At the DFT (r2SCAN) level, Mg substituting for W at the (211) twin boundary in C11b WSi2 (1 solute atom per 0.85 nm²) (remark: not checked against measurements) shows a segregation energy at the most stable site, relative to a substitutional site in bulk WSi2 (negative = favorable segregation) of -1.13 eV. At the DFT (r2SCAN) level, Al substituting for W at the coincidence interface of tetragonal WSi2(110) with Ta-terminated WC-type TaN(0001) (areal solute density 1/0.71 nm⁻², commensurate 4:9 surface cells, θ = 0.2°, ε(TaN) = 3.1%, 2.3%) (remark: not checked against measurements; an idealized interface, with no sites tried inside the TaN) shows a segregation energy at the most stable site, relative to a substitutional site in bulk WSi2 (negative = favorable segregation) of -2.12 eV. According to RPBE, Mg on the Si site at the coincidence interface between tetragonal WSi2(110) and Ti-terminated TiN(111) (areal solute density 1/0.71 nm⁻², commensurate 4:9 surface cells, θ = 0.2°, ε(TiN) = 1.2%, 0.4%) (remark: not checked against measurements; an idealized interface, with no sites tried inside the TiN) has a segregation energy at the most stable site, relative to a substitutional site in bulk WSi2 (negative = favorable segregation) of 0.12 eV.